DFT results

At the PBE+D3(BJ) level, rutile plumbic oxide (remark: doubtful: so small a gap may close between the k-points) shows a computed band-gap energy of 0.02 eV. Measurements on it find an optical gap of 1.7 eV (β).

According to DFT-PBE, HfC (hafnium(IV) carbide) in Fm-3m, no. 225 (on the lattice of NbC) has a computed band-gap energy of 0.00 eV.